Computed values

GGA-PBEsol gives the orthorhombic CsPb2Cl5 (100) surface (Immm) (slab thickness = 8.7 Å) an ionization energy of 6.26 eV.
HISS gives the rhombohedral ordered CdSe0.75Te0.25 (11-20) surface (R3m) (slab thickness = 8.7 Å) an ionization energy of 6.37 eV.
GGA-PBEsol predicts that the trigonal HgAs2 (11-20) surface (P-3m1) (slab thickness = 7.4 Å) has an ionization energy of 4.66 eV.
r2SCAN meta-GGA gives the tetragonal Ag2InBS4 (100) surface (I-4) (slab thickness = 13.9 Å) an ionization energy of 5.23 eV.